| formula | space group | case | theory | result |
|---|---|---|---|---|
| RhPtAgAl3 | P4mm | - | PET-OMat-S (machine-learned potential) | bulk elastic modulus 138 GPa |
| ordered ZnS0.5Se0.5 | P-4m2 | -1% biaxial strain parallel to (001) | PBEsol | unit-cell parameter a 3.844 Å; c-axis length 5.556 Å; density 4.891 g cm⁻³; mean nearest-neighbour (NN) spacing 2.350 Å; minimum first-shell distance around S 2.329 Å; distance from S to its farthest first-shell neighbor 2.329 Å |